First-principles data

crystal  symmetry  functional  ratio of the second-greatest to the greatest of the three principal plasma energies  share of sunlight that a flat surface absorbs [%]  transmittance of daylight through a film 10 nm thick [%]  plasmonic quality −ε1/ε2 at 633 nm  reflectance at 633 nm [%]  contrast of the reflectance between polarisations at 633 nm [points]
Sb$_4$AsTe$_7$  #164  r2SCAN  1  24  10  0.74  78  1